Crystal & System & Functional & Remark & Result \\
\hline
Ru(0001) + 7.9 Br/nm² (adsorbed on the bare surface) & reaction 1/2 Br2(g) → Br(surface), 0.76 nm² surface cell & rev-vdW-DF2//r2SCAN+rVV10 & r2SCAN+rVV10 missed its lab check & mean ΔE_rxn from zero up to this coverage -2.01 eV; mean ΔE_rxn from 5.3 nm⁻² up to this coverage -1.00 eV \\
gaseous GeCl2(CO) & - & PBE0-D3(BJ) & - & interatomic distance between the central germanium atom and the chlorine atom of the ligand 2.207 angstrom; interatomic distance between the central germanium atom and the carbon atom of the ligand 2.658 angstrom; q_IAO of the central Ge 0.57 e; q(Ge) of the central atom from Bader analysis 1.15 e \\
α-cristobalite SiO2(101) with a single-silanol density of 4.9 nm⁻² & reaction O-H* + SiH3(NSi2H6) → O-SiH2(NSi2H6)* + H2 (first ligand exchange), 1.63 nm² supercell & transition-state theory on HSE06-D3(BJ)//r2SCAN+rVV10 with a CCSD(T) cluster correction & r2SCAN+rVV10 missed its lab check on barriers & log10 of the rate constant (s⁻¹) for reaction from the adsorbed state at 300 °C -2.4; log10 of the rate constant (s⁻¹) for reaction from the adsorbed state at 400 °C -0.4 \\
reaction of adsorbed Ta(CH3) with adsorbed H to give adsorbed Ta and adsorbed CH4 on the Si-terminated (10-12) surface of TaSi2 & - & RPBE//rev-vdW-DF2 & the saddle is only one stage's, and another may be higher; DFT didn't follow the whole path & energy barrier measured from the isolated adsorbed reactants 0.94 eV \\
aqueous-phase Si–H bond breaking induced by OH⁻ in the SiH(GeH3)2–H cluster representing SiGe & 3 additional explicit water molecules, 1 M etchant, associative mechanism & r2SCAN-D4/SMD//B3LYP-D4 & this method missed its lab check; in ωB97M-V/SMD it lies below a neighboring minimum, so is no barrier from that side & free energy of the H-transfer transition state TS3 relative to the isolated reactants at 25 °C 43.9 kJ/mol \\
the gas-phase dissociative electron attachment e⁻ + RuF2Cl → RuF2 + Cl⁻ & - & ωB97M-V//ωB97X-D3(BJ) & not checked against measurements & thermodynamic energy threshold E_thr at 0 K -1.16 eV \\
the gas-phase dissociative electron attachment e⁻ + CH2FCH=CH2 → CH2FCHCH + H⁻ & parent molecule: 3-fluoropropene & r2SCAN-D4//ωB97X-D3(BJ) & not checked against measurements & thermodynamic energy threshold E_thr at 0 K 3.86 eV \\
a-InGaZnO4 at a low density of 4.75 g/cm³ & In atom (neighbours O at 2.09, 2.18, 2.21, 2.29 and 2.29 Å; nearest metal Ga at 2.96 Å; 1.85 Å from the defect) at an O vacancy (charge +2; the missing O was bonded to 2 In and 1 Ga; nearest metals In at 1.9 Å, In at 2.5 Å, Ga at 2.7 Å, Ga at 3.4 Å and In at 3.8 Å) & r2SCAN ΔSCF & not checked against measurements; a learned potential made the glass; without the cell's charged background, about 0.2 eV higher per unit of positive charge & In 3d core-level binding energy shift relative to the In average in the defect-free film 1.08 eV \\
Mo(OH)* → MoO* + H* on the Si-terminated Mo5Si3(110) surface & - & RPBE//rev-vdW-DF2 & this method puts whole depositions too far uphill & ΔE_rxn (species adsorbed separately) -0.22 eV \\
V_O near the SiO2/Si3N4 interface & a-SiO2 side, 0.4 Å from interface 1, site with 2 Si nearest neighbors, Fermi level at the valence band maximum of a-Si3N4, O2 molecule reference & DFT (r2SCAN) & one site in one model; the carrier is trapped on other atoms nearby; not checked against measurements & formation energy for a defect charge of -1 7.88 eV; formation energy for a defect charge of -2 11.06 eV \\
AlN (amorphous) & one Ne atom, at the diffusion-path bottleneck for a single cell, surrounding ring of 4 Al and 4 N, nearest atom of the undisturbed glass 1.68 Å from the centre, closest gas–glass pair Ne–Al at 2.04 Å & r2SCAN+rVV10 & not checked against measurements; a learned potential made the glass; bonds of the glass change & percolation barrier for permeation through the glass, measured from the free gas 3.88 eV; diffusion barrier (highest point on the lowest-barrier path through the glass, relative to the lowest-energy site) 2.72 eV; ΔZPE (permeation barrier) 0.05 eV \\
CHCCHC adsorbed on Ni/Si-terminated NiSi(010) (axes b < a < c) & - & rev-vdW-DF2 & this method missed its lab check; the surface itself rearranges & ΔE_form (ref. CH4(g) and H2(g)) 5.30 eV \\
Sc,V-codoped polar orthorhombic ZrO2 (Pca2₁) with 3.12% Sc and 3.12% V on the cation sites & 0 GPa, Zr30ScVO64 quasirandom supercell, single configuration & r2SCAN+rVV10 & - & mean BEC of Sc 4.11 e; mean BEC of Zr 5.39 e; mean BEC of V 5.73 e; mean BEC of O -2.68 e \\
bare GaN(10-10) & C atom (in CH3O; bonded to 3 H and O) of reacted MeOH (split into CH3O (on Ga) and H (on N)), coverage 1.01 per nm² & r2SCAN ΔSCF on r2SCAN+rVV10 geometries & not checked against measurements; other products may be lower & C 1s core-level shift (CLS) with respect to carbon bonded to 3 H and one O in the free methanol molecule -2.25 eV; initial-state part of the C 1s shift (relative to C bonded to 3 H and O in gaseous MeOH) -0.54 eV; final-state (screening) part of the C 1s shift (relative to C bonded to 3 H and O in gaseous MeOH) -1.71 eV \\
Lu,Ta-codoped polar orthorhombic ZrO2 (Pca2₁) with 6.25% Lu and 6.25% Ta on the cation sites & 0 GPa, Zr28Lu2Ta2O64 quasirandom supercell, single configuration & DFT (r2SCAN) & not checked against measurements & tr(ε_∞)/3 5.03 \\
hafnon (hafnium silicate) & P substitutional on Si neighboring a missing Si atom, lowest-energy configuration for each charge state & DD-r2SCAN & the supercell may bias an open shell's anisotropy; not checked against measurements & rate of change of formation energy with (001) in-plane biaxial tensile strain at charge 0 -109 meV/%; strain derivative of the defect formation energy for uniaxial stress along [100] (tensile strain positive), charge state 0, minimum over defect orientations -61 meV/%; strain derivative of the defect formation energy for uniaxial stress along [100] (tensile strain positive), charge state 0, maximum over defect orientations -42 meV/% \\
gaseous S(OH)(OiPr)⁺ & doublet, cation of: hydroxo(isopropoxo)sulfur & ωB97X-D3(BJ) & - & zero-point energy 3.084 eV \\
the aqueous cleavage of the Si-Si bond of Si(OH)F2-SiH3 (a cluster model of silicon) by water & 3 further explicit waters, in pure water, associative path & ωB97M-V/C-PCM//B3LYP-D4 & this method missed its lab check; the change with temperature is unreliable & log10(k_Eyring/s⁻¹) per bond at 80 °C in pure water -4.0; log10(k_Eyring/s⁻¹) per bond at 160 °C in pure water -2.4 \\
amorphous multicomponent oxide with In, Ga and Zn cations in a mole ratio of 1:1:2 & O atom (bonded to 1 Ga and 2 Zn at 1.83 to 1.97 Å), quenched structure 2, no defects & DFT (r2SCAN) & such values missed their lab check; a learned potential made the glass & ¹⁷O QCC (C_Q) 5.17 MHz; quadrupolar asymmetry 0.03 \\
Al2O3 on the As-terminated In0.5Ga0.5As(001) surface & As atom (bonded to 1 Al at 2.43 Å, 1 Ga at 2.43 Å and 1 In at 2.61 Å; 1.0 Å into the In0.5Ga0.5As from the interface) in a stack & PBEsol ΔSCF on HSE06 geometries & atoms' shifts narrowly missed their lab check; one small model of the interface; the alloy is an ordered stand-in & As 3d binding energy shift relative to the average inside the In0.5Ga0.5As layer -0.67 eV; initial-state (IS) term of the As 3d core-level shift (CLS) with the mean line inside the In0.5Ga0.5As set to zero -0.79 eV; As 3d binding-energy shift due to final-state effects (reference: average line inside the In0.5Ga0.5As) 0.12 eV \\
SiFN(CH3)2(a) → N(CH3)2(a) + SiF(a) on the (110) face of CsCl-prototype RuSi terminated by both Ru and Si & - & harmonic transition-state theory on RPBE//rev-vdW-DF2 & - & base-10 logarithm of the forward reaction rate constant in s⁻¹ at 200 °C 2.8; base-10 logarithm of the forward reaction rate constant in s⁻¹ at 300 °C 4.6; base-10 logarithm of the forward reaction rate constant in s⁻¹ at 400 °C 5.9; log10 of the reverse rate coefficient in s⁻¹ per surface site at 300 °C, for unit coverages of the reacting species 12.1 \\
HfO2, orthorhombic, space group Pbcn (No. 60) & film constrained in plane to the (011) net of the polar phase, biaxially strained by +3%, in its own energetically favored orientation & HSE06 on r2SCAN+rVV10 geometries & not checked against measurements & energy relative to the polar orthorhombic Pca2_1 film -12.2 meV per formula unit \\
gas-phase dissociation AlCl2(dmae)⁻ → AlCl2 + dmae⁻ & dmae: 2-dimethylaminoethoxo & ωB97M-V//ωB97X-D3(BJ) & not checked against measurements; the ion is at best metastable; a dipole-bound anion wouldn't show in this basis & dissociation energy at 0 K 3.93 eV \\
amorphous multicomponent oxide with In, Ga and Zn cations in a mole ratio of 1:3:2 & O atom (bonded to 2 Ga and 2 Zn; 2.99 Å from the defect) at an O vacancy holding one H (charge -1; as H on metal; the missing O was bonded to 1 In, 1 Ga and 1 Zn; nearest metals Zn at 1.5 Å, Ga at 1.6 Å, In at 2.4 Å, Ga at 3.1 Å and Zn at 3.3 Å) & DFT (r2SCAN) & such values missed their lab check; a learned potential made the glass; the structure isn't a minimum in HSE06; metals trap two of the electrons, and in HSE06 such forms are almost never as stable as charge +1 & ¹⁷O QCC (C_Q) -1.82 MHz; quadrupolar asymmetry 0.64 \\